transition-state theory on rev-vdW-DF2//r2SCAN+rVV10 (no better than guessing on published processes) gives the initial uptake of tricarbonyl(trimethylenemethane)ruthenium after the inhibitor aniline (100 Pa; a layer with a one-molecule gap in each cell wherever it stays) on bare NiSi(010), in the setting Pnma, whose b is the shortest axis versus amorphous SiO2 with 4.1 OH per nm² (p<sub>precursor</sub> = 10 Pa) (remark: this method missed its lab check on sticking probabilities; first steps on ideal surfaces, not a film's selectivity; one patch of a glass that a learned potential made; the reference surface relaxed to a lower form; the slab has a lower form; this approach missed its lab check on selectivity; uptake on NiSi(010) is rough) a log10 of the uptake rate on NiSi(010) over that on SiO2 (150 °C) of -0.5.